DFT results

H-terminated Si0.5Ge0.5(100)-(2×1) (one H per dimer atom), reaction Ge-H* + Si3H8 → Ge-SiH3* + SiH3(SiH3), in-plane cell area 1.22 nm² by r2SCAN+rVV10 (remark: one random arrangement of the alloy) → Ge-Si distance at the transition state (a bond that the reaction forms) 2.59 Å, Si-H distance at the transition state (a bond that the reaction forms) 1.78 Å, Ge-H distance at the transition state (a bond that the reaction breaks) 1.95 Å, lower bound on the transition state's imaginary frequency 697 cm-1